Simulation summary

r2SCAN gives Ag2BeSnTe4 (I-4) (carriers: holes, per-atom: 0.1) a superconducting T_c at 0.1 holes/atom (r2SCAN) of 1.4 K, an anisotropic T_c at a doping of 0.1 holes per atom (r2SCAN) of 1.6 K, an EPC constant λ at a p-type doping level of 0.1 holes/atom (r2SCAN) of 0.56 and a logarithmic average phonon frequency ω_log at 0.1 holes per atom in r2SCAN of 7.9 meV.